Relaxed structures from a DFT study of Cl on C's site next to vanadium (V, which isn't a vacancy) on Si's site in SiC (P63mc)

They can include metastable forms and reference structures, such as a clean host or a free molecule. Learned potentials proposed many of the starting structures, and made any amorphous part.

A periodic cell (C79ClSi79V, charge -1, net moment 3 μB), relaxed in HSE06:
160
Lattice="-6.1558 10.6622 0 7.6948 -2.6655 -10.0772 -12.3116 -5.3311 0" pbc="T T T"
Si -0.015 -5.318 -10.072
Si 1.521 -2.621 -10.072
Si 4.628 -2.631 -10.075
Si -6.19 -0.032 -10.076
Si 0.009 5.328 -10.073
Si 0.024 0.05 -10.039
Si -4.888 2.52 -9.973
Si 1.525 2.626 -10.041
Si -3.085 5.636 -9.97
Si -0.94 2.324 -9.821
C -6.154 -5.329 -8.192
C -3.079 -5.333 -8.195
C -7.684 -2.67 -8.192
C -4.613 -2.663 -8.193
C -1.541 -2.667 -8.197
C 1.543 -2.664 -8.184
C 4.618 -2.662 -8.19
C -9.235 0.004 -8.186
C -6.169 -0.005 -8.192
C -3.075 0.004 -8.196
C 0.008 -0.047 -8.152
C 3.077 0.002 -8.191
C -10.78 2.663 -8.194
C -7.71 2.661 -8.194
C -4.648 2.656 -8.165
C 1.589 2.682 -8.15
C -6.157 5.337 -8.195
C 0.001 5.328 -8.185
C -3.081 5.357 -8.161
C -1.565 2.683 -8.116
Si -4.619 -6.223 -7.558
Si -6.152 -3.551 -7.557
Si -3.075 -3.552 -7.561
Si -0.004 -3.543 -7.556
Si -7.704 -0.899 -7.553
Si -4.617 -0.883 -7.566
Si 4.613 -0.883 -7.561
Si -9.246 1.775 -7.554
Si 0.03 1.761 -7.612
Si -7.697 4.44 -7.565
Si -4.631 4.451 -7.552
Si -0.001 7.109 -7.555
Si -1.533 -0.897 -7.55
Si 1.54 -0.894 -7.54
Si -6.194 1.759 -7.532
Si -3.077 1.774 -7.549
Si 3.096 1.78 -7.542
Si -1.534 4.444 -7.544
Si 1.551 4.439 -7.544
Si -3.078 7.141 -7.528
C -7.707 -6.228 -5.688
C -6.163 -3.548 -5.673
C -3.068 -3.548 -5.68
C -10.773 -0.885 -5.651
C -7.699 -0.891 -5.658
C -4.619 -0.872 -5.693
C -1.544 -0.885 -5.659
C 1.541 -0.893 -5.65
C -12.316 1.777 -5.663
C -9.237 1.777 -5.661
C -6.163 1.774 -5.657
C -3.078 1.778 -5.665
C 0.014 1.772 -5.668
C -10.772 4.432 -5.677
C -7.68 4.435 -5.698
C -4.612 4.441 -5.67
C -1.536 4.45 -5.657
C -6.156 7.109 -5.664
C -9.226 -3.56 -5.649
C -3.082 7.109 -5.65
Si -1.524 2.661 -5.053
Si -6.158 -5.333 -5.038
Si -7.688 -2.671 -5.033
Si -4.614 -2.661 -5.041
Si -1.545 -2.663 -5.041
Si -12.309 0.004 -5.033
Si -9.234 0.002 -5.032
Si -6.154 -0.004 -5.039
Si -3.084 0.002 -5.042
Si -0.002 0.006 -5.043
Si 3.08 -0.007 -5.035
Si -10.777 2.671 -5.041
Si -7.698 2.673 -5.037
Si -4.614 2.662 -5.045
Si 1.539 2.659 -5.041
Si -9.228 5.331 -5.041
Si -6.158 5.328 -5.043
Si -3.076 5.328 -5.034
Si -4.624 7.997 -5.029
Si -1.541 8.002 -5.038
C -4.614 -2.473 -3.203
C -6.17 0.024 -3.15
C -3.064 0.034 -3.151
C -10.78 2.67 -3.152
C -7.683 2.65 -3.155
C -4.609 2.664 -3.165
C -1.529 2.676 -3.157
C -12.484 5.233 -3.2
C -9.068 5.241 -3.21
C -6.122 5.33 -3.158
C -3.075 5.32 -3.15
C -7.7 8 -3.153
C -9.274 -5.335 -3.145
C -10.771 -2.663 -3.147
C -7.69 -2.667 -3.136
C -12.308 0.003 -3.147
C -9.233 0.003 -3.144
C -0.012 -0.001 -3.149
C -13.875 2.633 -3.148
C -4.626 7.99 -3.144
V -10.773 6.218 -2.908
Si -7.726 -4.466 -2.535
Si -10.794 -4.442 -2.526
Si -12.306 -1.772 -2.523
Si -9.232 -1.775 -2.52
Si -6.146 -1.745 -2.535
Si -3.082 -1.743 -2.538
Si -13.857 0.872 -2.522
Si -10.772 0.896 -2.52
Si -7.693 0.9 -2.513
Si -4.618 0.895 -2.528
Si -1.536 0.905 -2.528
Si -15.403 3.547 -2.524
Si -12.347 3.541 -2.536
Si -3.075 3.549 -2.525
Si -9.214 3.551 -2.53
Si -6.145 3.551 -2.53
Si -7.671 6.206 -2.53
Si -4.608 6.211 -2.509
Si -6.165 8.883 -2.521
C -9.255 3.503 -0.655
C -6.116 3.535 -0.651
C -7.648 6.263 -0.652
C -10.793 -4.436 -0.628
C -12.308 -1.774 -0.628
C -9.236 -1.771 -0.625
C -6.176 -1.747 -0.624
C -13.851 0.874 -0.627
C -10.776 0.89 -0.626
C -7.694 0.904 -0.62
C -4.614 0.89 -0.626
C -1.535 0.9 -0.628
C -15.404 3.548 -0.627
C -12.336 3.531 -0.623
C -3.068 3.55 -0.628
C -13.897 6.224 -0.623
Cl -10.775 6.218 -0.572
C -4.608 6.208 -0.618
C -9.221 8.91 -0.624
C -6.16 8.889 -0.624
Si -13.844 -2.657 0
Si -10.776 -2.66 -0.001
Si -12.307 -0.001 0
Si -9.227 0.015 -0.003
Si -0.009 -0.001 -0.001
Si -10.767 2.662 -0.001
Si -4.607 2.668 -0.006
Si -15.443 5.321 0
Si -3.081 5.324 0
Si -4.63 7.979 0

A periodic cell (C79ClSi79V, net moment 2 μB), relaxed in HSE06:
160
Lattice="-6.1558 10.6622 0 7.6948 -2.6655 -10.0772 -12.3116 -5.3311 0" pbc="T T T"
Si -6.155 -5.312 -10.076
Si -4.617 -2.66 -10.076
Si -9.22 -0.007 -10.063
Si -3.075 0.003 -10.074
Si -0.001 0.013 -10.066
Si 4.612 2.663 -10.072
Si 1.541 7.993 -10.074
Cl -3.087 5.333 -8.317
C -6.15 -5.317 -8.184
C -3.097 -5.321 -8.185
C -7.675 -2.67 -8.182
C -4.612 -2.663 -8.185
C -1.54 -2.66 -8.183
C 1.516 -2.638 -8.197
C 4.631 -2.638 -8.194
C -9.227 -0.017 -8.179
C -6.154 -0.018 -8.185
C -3.084 -0.006 -8.181
C 0.002 0.023 -8.181
C 3.083 -0.008 -8.192
C -4.644 2.64 -8.199
C -1.577 2.605 -8.238
C 1.601 2.634 -8.233
C -10.771 2.673 -8.184
C -7.709 2.66 -8.192
C -6.199 5.337 -8.199
C 0.047 5.392 -8.233
Si -4.622 -6.221 -7.556
Si -0.014 -3.544 -7.553
Si -7.701 -0.895 -7.556
Si -1.528 -0.87 -7.559
Si 4.627 -0.855 -7.558
Si 1.518 -0.843 -7.557
Si -6.187 1.744 -7.563
Si -9.245 1.754 -7.559
Si -3.076 1.771 -7.565
Si 3.095 1.771 -7.577
Si -7.744 4.434 -7.562
Si 0.012 7.108 -7.559
Si -6.143 -3.543 -7.546
Si -3.083 -3.544 -7.55
Si -4.613 -0.896 -7.549
Si 0.026 1.856 -7.535
Si -4.877 4.299 -7.484
Si 1.504 4.387 -7.538
Si -3.083 7.407 -7.479
Si -0.916 4.085 -7.341
C -7.698 -6.22 -5.669
C -9.235 -3.56 -5.678
C -7.69 -0.891 -5.661
C -1.536 -0.887 -5.664
C 1.539 -0.889 -5.662
C -12.31 1.774 -5.661
C -9.234 1.775 -5.662
C -6.159 1.777 -5.674
C -3.076 1.786 -5.671
C -10.775 4.441 -5.664
C -7.697 4.441 -5.673
C -4.631 4.437 -5.667
C -6.152 7.106 -5.667
C -3.077 7.121 -5.665
C -6.148 -3.55 -5.643
C -3.083 -3.55 -5.646
C -10.751 -0.884 -5.64
C -4.614 -0.893 -5.645
C 0.004 1.759 -5.64
C -1.52 4.435 -5.626
Si -7.707 -2.669 -5.051
Si -3.071 0.01 -5.051
Si -3.066 5.324 -5.062
Si -6.161 -5.335 -5.047
Si -4.617 -2.663 -4.994
Si -1.535 -2.662 -5.047
Si -12.286 0 -5.006
Si -9.223 0 -5.027
Si -6.159 0.002 -5.048
Si 0 -0.004 -5.025
Si 3.075 0.005 -5.04
Si -4.615 2.644 -5.033
Si -1.527 2.65 -5.008
Si -13.83 2.672 -5.028
Si -10.77 2.663 -5.038
Si -7.7 2.662 -5.044
Si 1.537 2.665 -5.038
Si -9.235 5.327 -5.047
Si -6.175 5.34 -5.027
Si -4.629 8.008 -5.027
C -9.239 -5.334 -3.151
C -7.722 -2.673 -3.173
C -6.16 0.025 -3.173
C -3.071 0.026 -3.174
C -7.694 2.668 -3.161
C -4.618 2.668 -3.154
C -12.333 5.313 -3.173
C -9.22 5.318 -3.174
C -6.155 5.331 -3.151
C -3.081 5.331 -3.171
C -7.671 7.991 -3.173
C -4.609 7.995 -3.154
C -10.779 -2.667 -3.146
C -12.304 0.006 -3.129
C -9.229 0.005 -3.136
C 0 -0.006 -3.137
C -13.854 2.659 -3.15
C -10.773 2.665 -3.149
C -1.54 2.666 -3.131
C -4.62 -2.662 -3.042
Si -10.776 -4.442 -2.514
Si -7.702 -4.444 -2.528
Si -12.311 -1.775 -2.511
Si -9.25 -1.775 -2.516
Si -6.238 -1.731 -2.542
Si -3.002 -1.729 -2.541
Si -13.852 0.884 -2.517
Si -10.767 0.893 -2.505
Si -7.698 0.902 -2.513
Si -4.616 0.889 -2.526
Si -1.532 0.895 -2.507
Si -12.316 3.542 -2.516
Si -9.228 3.546 -2.519
Si -15.387 3.553 -2.515
Si -6.161 3.552 -2.522
Si -3.08 3.556 -2.519
Si -10.778 6.134 -2.542
Si -7.697 6.222 -2.518
Si -4.613 6.221 -2.521
Si -6.141 8.884 -2.51
C -6.337 -1.676 -0.7
C -2.911 -1.673 -0.702
C -10.787 6.031 -0.704
C -10.775 -4.439 -0.62
C -12.319 -1.765 -0.62
C -9.275 -1.775 -0.621
C -13.858 0.877 -0.625
C -10.774 0.893 -0.615
C -7.708 0.919 -0.62
C -4.617 0.89 -0.631
C -1.523 0.921 -0.614
C -15.382 3.55 -0.623
C -12.33 3.523 -0.622
C -9.223 3.533 -0.633
C -6.158 3.551 -0.637
C -3.084 3.557 -0.625
C -13.859 6.219 -0.631
C -7.696 6.222 -0.626
C -4.608 6.222 -0.635
V -10.779 8.004 -0.586
C -6.114 8.884 -0.627
Si -10.795 -2.663 0.001
Si -7.737 -2.658 -0.025
Si -9.237 0.006 0.001
Si -6.181 0.027 -0.021
Si -3.054 0.025 -0.018
Si -13.857 2.647 0.001
Si -4.623 2.671 -0.006
Si -15.397 5.326 -0.006
Si -12.326 5.299 -0.023
Si -9.239 5.301 -0.014
Si -6.141 5.326 -0.012
Si -7.66 8.016 -0.01

A periodic cell (C79ClSi79V, charge +3, net moment 1 μB), relaxed in HSE06:
160
Lattice="-6.1558 10.6622 0 7.6948 -2.6655 -10.0772 -12.3116 -5.3311 0" pbc="T T T"
Si -3.079 -0.008 -10.076
Si 4.62 2.661 -10.076
Cl -3.077 5.324 -8.386
C -6.148 -5.314 -8.186
C -3.095 -5.325 -8.186
C -7.69 -2.67 -8.184
C -4.614 -2.662 -8.184
C -1.54 -2.669 -8.182
C 1.522 -2.647 -8.198
C 4.637 -2.642 -8.196
C -9.217 0.001 -8.193
C -6.154 -0.019 -8.187
C -3.079 0 -8.182
C -0.006 -0.005 -8.196
C 3.077 0.002 -8.193
C -4.629 2.636 -8.2
C -1.529 2.64 -8.197
C -10.776 2.665 -8.189
C -7.701 2.663 -8.192
C 1.544 2.664 -8.192
C -6.186 5.335 -8.198
C 0.031 5.337 -8.195
Si -4.624 -6.219 -7.555
Si -7.692 -0.898 -7.554
Si -1.542 -0.892 -7.555
Si 1.526 -0.849 -7.553
Si 4.634 -0.839 -7.556
Si -6.191 1.735 -7.558
Si 0.031 1.744 -7.552
Si -9.238 1.774 -7.556
Si 3.085 1.779 -7.558
Si -7.747 4.434 -7.557
Si 1.592 4.436 -7.552
Si -6.146 -3.541 -7.546
Si -3.088 -3.549 -7.548
Si -0.014 -3.547 -7.542
Si -4.615 -0.899 -7.547
Si -3.078 1.76 -7.543
Si -4.907 4.275 -7.463
Si -1.249 4.28 -7.46
Si 0.016 7.118 -7.539
Si -3.075 7.441 -7.462
C -7.698 -6.218 -5.667
C -9.238 -3.557 -5.668
C -10.768 -0.889 -5.663
C -7.696 -0.89 -5.663
C -1.536 -0.887 -5.664
C 1.537 -0.887 -5.663
C -12.31 1.778 -5.656
C -9.234 1.776 -5.663
C -6.157 1.778 -5.671
C -3.077 1.783 -5.664
C 0.002 1.775 -5.663
C -10.775 4.441 -5.662
C -7.695 4.441 -5.668
C -4.627 4.436 -5.665
C -1.525 4.437 -5.662
C -6.152 7.106 -5.662
C -3.076 7.12 -5.664
C -3.084 -3.55 -5.637
C -6.15 -3.549 -5.636
C -4.616 -0.894 -5.637
Si -9.234 5.324 -5.05
Si -3.076 5.331 -5.054
Si -9.236 -5.326 -5.035
Si -6.159 -5.335 -5.048
Si -10.769 -2.667 -5.034
Si -7.707 -2.666 -5.048
Si -4.618 -2.664 -5.008
Si -1.535 -2.662 -5.046
Si -12.284 0.013 -5.016
Si -9.228 0.002 -5.034
Si -6.163 0.003 -5.049
Si -3.072 0.004 -5.047
Si -0.002 -0.001 -5.031
Si -4.619 2.641 -5.023
Si -1.536 2.643 -5.019
Si -13.828 2.679 -5.02
Si -10.764 2.668 -5.034
Si -7.699 2.662 -5.039
Si -6.178 5.342 -5.022
Si -4.636 8.01 -5.019
C -9.237 -5.333 -3.15
C -10.781 -2.666 -3.15
C -7.723 -2.672 -3.167
C -6.162 0.027 -3.171
C -3.069 0.031 -3.17
C -7.692 2.667 -3.154
C -12.332 5.311 -3.162
C -9.214 5.314 -3.164
C -3.078 5.33 -3.176
C -7.667 7.992 -3.167
C -12.31 0.001 -3.145
C -9.235 0.001 -3.147
C 0.001 0.002 -3.147
C -13.854 2.66 -3.148
C -10.772 2.664 -3.147
C -4.618 2.669 -3.15
C -1.537 2.674 -3.148
C -6.153 5.33 -3.149
C -4.608 7.996 -3.148
C -4.616 -2.658 -2.999
Si -6.259 -1.716 -2.553
Si -2.976 -1.713 -2.55
Si -10.774 6.109 -2.576
Si -10.774 -4.44 -2.516
Si -7.707 -4.444 -2.527
Si -12.31 -1.773 -2.514
Si -9.255 -1.775 -2.519
Si -13.851 0.883 -2.52
Si -10.771 0.889 -2.512
Si -7.705 0.899 -2.521
Si -4.617 0.895 -2.527
Si -1.527 0.904 -2.515
Si -12.316 3.533 -2.516
Si -9.228 3.537 -2.52
Si -15.385 3.556 -2.516
Si -6.158 3.553 -2.518
Si -3.077 3.556 -2.521
Si -7.686 6.22 -2.525
Si -4.612 6.219 -2.521
Si -6.137 8.89 -2.516
V -10.772 7.941 -0.778
C -6.277 -1.706 -0.68
C -10.774 6.063 -0.657
C -9.11 8.961 -0.679
C -10.776 -4.44 -0.622
C -12.315 -1.769 -0.624
C -9.259 -1.778 -0.623
C -13.855 0.878 -0.628
C -10.773 0.888 -0.619
C -7.703 0.899 -0.625
C -4.616 0.894 -0.631
C -1.528 0.912 -0.622
C -12.323 3.528 -0.624
C -9.225 3.536 -0.625
C -15.381 3.551 -0.624
C -6.156 3.554 -0.626
C -3.079 3.557 -0.629
C -13.859 6.217 -0.631
C -7.686 6.22 -0.63
C -4.609 6.217 -0.628
C -6.13 8.886 -0.624
Si -12.309 -5.328 -0.002
Si -10.79 -2.664 -0.002
Si -7.733 -2.67 -0.02
Si -13.847 -2.647 -0.003
Si -12.312 0.002 0
Si -9.24 -0.001 0
Si -6.165 0.031 -0.021
Si -3.064 0.037 -0.02
Si -13.858 2.645 -0.003
Si -16.912 2.662 -0.005
Si -7.69 2.663 -0.008
Si -4.615 2.675 -0.009
Si -15.402 5.325 -0.007
Si -12.356 5.289 -0.017
Si -9.191 5.294 -0.016
Si -6.141 5.328 -0.008
Si -7.656 7.995 -0.017

A periodic cell (C79ClSi79V, charge +2, net moment 2 μB), relaxed in HSE06:
160
Lattice="-6.1558 10.6622 0 7.6948 -2.6655 -10.0772 -12.3116 -5.3311 0" pbc="T T T"
Cl -3.076 5.33 -8.345
C -6.148 -5.313 -8.188
C -3.096 -5.326 -8.188
C -7.69 -2.67 -8.185
C -4.613 -2.661 -8.187
C -1.539 -2.67 -8.185
C 1.522 -2.645 -8.196
C 4.639 -2.64 -8.195
C -9.214 0 -8.193
C -6.153 -0.021 -8.189
C -3.078 0.001 -8.185
C -0.005 -0.004 -8.196
C 3.077 0.002 -8.194
C -4.629 2.634 -8.199
C -1.527 2.64 -8.196
C -10.775 2.664 -8.19
C -7.7 2.661 -8.193
C 1.545 2.664 -8.192
C -6.189 5.334 -8.199
C 0.036 5.336 -8.194
Si -4.624 -6.219 -7.555
Si -7.689 -0.899 -7.554
Si -1.542 -0.892 -7.556
Si 1.526 -0.851 -7.553
Si 4.635 -0.84 -7.557
Si -6.187 1.734 -7.559
Si 0.029 1.745 -7.553
Si -9.236 1.773 -7.557
Si 3.085 1.778 -7.56
Si -7.746 4.434 -7.559
Si 1.594 4.436 -7.553
Si -6.144 -3.541 -7.545
Si -3.087 -3.55 -7.547
Si -0.013 -3.549 -7.544
Si -4.613 -0.898 -7.546
Si -3.078 1.762 -7.544
Si -4.911 4.271 -7.463
Si -1.244 4.277 -7.46
Si 0.017 7.117 -7.54
Si -3.074 7.443 -7.461
C -7.697 -6.218 -5.669
C -9.237 -3.558 -5.67
C -10.765 -0.89 -5.662
C -7.694 -0.891 -5.664
C -1.536 -0.888 -5.665
C 1.538 -0.887 -5.663
C -12.308 1.777 -5.656
C -9.233 1.775 -5.664
C -6.157 1.776 -5.672
C -3.077 1.782 -5.663
C 0.003 1.774 -5.663
C -10.775 4.44 -5.665
C -7.695 4.439 -5.671
C -4.629 4.434 -5.662
C -1.522 4.437 -5.66
C -6.151 7.105 -5.663
C -3.075 7.122 -5.661
C -3.083 -3.551 -5.643
C -6.148 -3.549 -5.641
C -4.615 -0.895 -5.643
Si -3.076 5.33 -5.054
Si -9.235 -5.327 -5.034
Si -6.157 -5.333 -5.044
Si -10.768 -2.669 -5.034
Si -7.703 -2.669 -5.046
Si -4.616 -2.665 -4.989
Si -1.536 -2.664 -5.044
Si -12.283 0.012 -5.016
Si -9.225 0 -5.033
Si -6.159 0 -5.045
Si -3.074 0 -5.044
Si -0.002 -0.002 -5.03
Si -4.619 2.638 -5.021
Si -1.536 2.641 -5.018
Si -13.827 2.68 -5.019
Si -10.763 2.669 -5.032
Si -7.698 2.662 -5.038
Si -9.234 5.326 -5.046
Si -6.179 5.34 -5.021
Si -4.636 8.009 -5.019
C -9.236 -5.334 -3.151
C -10.78 -2.667 -3.151
C -7.72 -2.674 -3.171
C -6.16 0.021 -3.171
C -3.069 0.025 -3.17
C -7.692 2.665 -3.155
C -12.329 5.312 -3.17
C -9.216 5.315 -3.171
C -3.077 5.328 -3.176
C -7.668 7.99 -3.171
C -12.308 0.001 -3.145
C -9.234 0 -3.146
C 0.002 0 -3.146
C -13.851 2.659 -3.148
C -10.77 2.664 -3.147
C -4.617 2.666 -3.149
C -1.536 2.672 -3.148
C -6.153 5.329 -3.148
C -4.608 7.995 -3.148
C -4.615 -2.665 -3.026
Si -10.772 -4.442 -2.517
Si -7.698 -4.445 -2.528
Si -12.309 -1.774 -2.515
Si -9.248 -1.778 -2.519
Si -6.239 -1.733 -2.54
Si -2.993 -1.729 -2.537
Si -13.85 0.884 -2.52
Si -10.767 0.89 -2.512
Si -7.699 0.896 -2.52
Si -4.616 0.886 -2.526
Si -1.53 0.899 -2.514
Si -12.313 3.542 -2.516
Si -9.227 3.545 -2.519
Si -15.383 3.555 -2.516
Si -6.158 3.551 -2.519
Si -3.078 3.553 -2.522
Si -10.773 6.125 -2.539
Si -7.694 6.22 -2.526
Si -4.613 6.218 -2.521
Si -6.141 8.886 -2.515
C -6.328 -1.683 -0.689
C -10.775 6.022 -0.688
C -9.055 8.987 -0.687
C -10.772 -4.441 -0.623
C -12.316 -1.765 -0.625
C -9.271 -1.779 -0.623
C -13.857 0.875 -0.629
C -10.773 0.889 -0.62
C -7.707 0.908 -0.624
C -4.615 0.888 -0.63
C -1.519 0.924 -0.621
C -12.327 3.52 -0.623
C -9.22 3.533 -0.624
C -15.376 3.55 -0.625
C -6.155 3.554 -0.626
C -3.081 3.556 -0.629
C -13.853 6.217 -0.631
C -7.691 6.22 -0.63
C -4.609 6.216 -0.628
V -10.769 7.998 -0.619
C -6.115 8.884 -0.623
Si -12.306 -5.329 -0.006
Si -10.793 -2.664 -0.004
Si -7.735 -2.663 -0.028
Si -13.845 -2.644 -0.004
Si -12.311 0.003 -0.001
Si -9.239 -0.001 -0.004
Si -6.176 0.024 -0.026
Si -3.05 0.032 -0.025
Si -13.853 2.644 -0.005
Si -16.905 2.663 -0.007
Si -10.772 2.662 -0.004
Si -7.693 2.665 -0.011
Si -4.616 2.668 -0.012
Si -15.393 5.327 -0.01
Si -12.327 5.294 -0.027
Si -9.22 5.301 -0.026
Si -6.148 5.33 -0.011
Si -3.077 5.325 0
Si -7.651 8.003 -0.024

A periodic cell (C79ClSi79V, charge +1, net moment 3 μB), relaxed in HSE06:
160
Lattice="-6.1558 10.6622 0 7.6948 -2.6655 -10.0772 -12.3116 -5.3311 0" pbc="T T T"
Si 4.615 2.662 -10.076
Cl -3.088 5.335 -8.331
C -6.15 -5.315 -8.187
C -3.096 -5.323 -8.187
C -7.685 -2.669 -8.185
C -4.614 -2.662 -8.187
C -1.54 -2.666 -8.186
C 1.519 -2.642 -8.198
C 4.634 -2.64 -8.195
C -9.212 -0.005 -8.189
C -6.151 -0.018 -8.188
C -3.08 -0.002 -8.184
C 0.001 0.001 -8.191
C 3.079 -0.001 -8.194
C -4.634 2.639 -8.2
C -1.546 2.611 -8.22
C -10.772 2.67 -8.188
C -7.702 2.662 -8.194
C 1.562 2.655 -8.208
C -6.195 5.335 -8.2
C 0.055 5.367 -8.217
Si -4.623 -6.219 -7.556
Si -0.013 -3.547 -7.55
Si -7.69 -0.896 -7.556
Si -1.536 -0.884 -7.559
Si 1.524 -0.852 -7.556
Si 4.63 -0.849 -7.559
Si -6.184 1.742 -7.562
Si -9.238 1.768 -7.559
Si -3.076 1.768 -7.555
Si 0.023 1.779 -7.551
Si 3.086 1.777 -7.568
Si -7.743 4.436 -7.562
Si 1.565 4.427 -7.552
Si 0.015 7.112 -7.551
Si -6.145 -3.542 -7.547
Si -3.086 -3.547 -7.55
Si -4.612 -0.897 -7.549
Si -4.884 4.293 -7.479
Si -3.079 7.41 -7.476
Si -1.032 4.154 -7.378
C -7.698 -6.218 -5.67
C -9.237 -3.558 -5.675
C -10.759 -0.885 -5.656
C -7.692 -0.89 -5.664
C -1.536 -0.888 -5.666
C 1.538 -0.888 -5.663
C -12.309 1.775 -5.659
C -9.233 1.776 -5.664
C -6.157 1.777 -5.674
C -3.075 1.785 -5.667
C 0.002 1.768 -5.656
C -10.775 4.441 -5.665
C -7.696 4.441 -5.673
C -4.629 4.437 -5.667
C -6.151 7.106 -5.667
C -3.076 7.121 -5.665
C -3.084 -3.55 -5.646
C -6.149 -3.549 -5.644
C -4.614 -0.894 -5.645
C -1.519 4.435 -5.631
Si -3.071 5.327 -5.058
Si -6.159 -5.334 -5.047
Si -7.705 -2.668 -5.05
Si -4.617 -2.664 -4.992
Si -1.536 -2.663 -5.047
Si -12.284 0.007 -5.007
Si -9.224 0.001 -5.032
Si -6.158 0.002 -5.048
Si -3.073 0.006 -5.048
Si -0.001 -0.003 -5.03
Si 3.076 0.005 -5.039
Si -4.617 2.643 -5.029
Si -1.531 2.645 -5.009
Si -13.829 2.676 -5.026
Si -10.767 2.667 -5.037
Si -7.698 2.663 -5.042
Si 1.539 2.665 -5.039
Si -9.234 5.327 -5.047
Si -6.176 5.34 -5.026
Si -4.632 8.008 -5.025
C -9.237 -5.333 -3.153
C -10.78 -2.666 -3.151
C -7.722 -2.673 -3.174
C -6.16 0.024 -3.174
C -3.07 0.026 -3.173
C -13.852 2.66 -3.151
C -7.692 2.667 -3.159
C -4.618 2.668 -3.152
C -12.331 5.313 -3.173
C -9.218 5.317 -3.173
C -6.154 5.331 -3.151
C -3.079 5.33 -3.172
C -7.669 7.991 -3.173
C -4.608 7.995 -3.152
C -12.305 0.005 -3.134
C -9.232 0.003 -3.144
C 0.001 -0.002 -3.144
C -10.771 2.665 -3.149
C -1.538 2.668 -3.137
C -4.618 -2.663 -3.036
Si -10.774 -4.441 -2.517
Si -7.7 -4.444 -2.53
Si -12.31 -1.774 -2.513
Si -9.249 -1.776 -2.519
Si -6.239 -1.731 -2.543
Si -2.998 -1.73 -2.54
Si -13.852 0.885 -2.519
Si -10.767 0.893 -2.508
Si -7.698 0.899 -2.518
Si -4.616 0.888 -2.528
Si -1.531 0.897 -2.51
Si -12.314 3.543 -2.517
Si -9.227 3.546 -2.521
Si -15.385 3.555 -2.518
Si -6.159 3.552 -2.521
Si -3.079 3.555 -2.52
Si -10.775 6.131 -2.541
Si -7.695 6.221 -2.523
Si -4.613 6.22 -2.521
Si -6.141 8.886 -2.515
C -6.335 -1.678 -0.698
C -10.78 6.028 -0.697
C -9.061 8.988 -0.695
C -10.774 -4.439 -0.623
C -12.318 -1.765 -0.622
C -9.274 -1.777 -0.624
C -13.858 0.877 -0.627
C -10.774 0.892 -0.618
C -7.708 0.913 -0.624
C -4.616 0.889 -0.631
C -1.521 0.922 -0.618
C -12.328 3.522 -0.624
C -9.221 3.533 -0.63
C -15.378 3.551 -0.626
C -6.156 3.554 -0.631
C -3.083 3.557 -0.628
C -13.855 6.219 -0.633
C -7.694 6.222 -0.629
C -4.609 6.22 -0.631
V -10.777 8.003 -0.6
C -6.114 8.885 -0.627
Si -12.307 -5.331 -0.003
Si -10.794 -2.663 -0.002
Si -7.736 -2.659 -0.027
Si -13.848 -2.645 -0.002
Si -12.311 0.005 -0.001
Si -9.238 0.002 -0.003
Si -6.179 0.025 -0.025
Si -3.052 0.028 -0.021
Si -13.854 2.647 -0.003
Si -16.908 2.663 0
Si -10.77 2.665 -0.001
Si -7.694 2.671 -0.003
Si -4.62 2.67 -0.01
Si -15.394 5.328 -0.01
Si -12.326 5.297 -0.026
Si -9.23 5.302 -0.021
Si -6.147 5.33 -0.011
Si -7.656 8.011 -0.018
